First-principles data

the reaction Rh(Cp)* → Rh* + (Cp)* on Rh(111) by rev-vdW-DF2 (remark: DFT didn't follow the whole path) -> Rh–C distance in the transition state, breaking bond 2.08 Å, imaginary frequency of the transition state (magnitude, rigid slab) 82 cm⁻¹, net Bader charge on the adsorbate in the activated complex -0.09 e, E_ZPE(TS) − E_ZPE(IS) -0.08 eV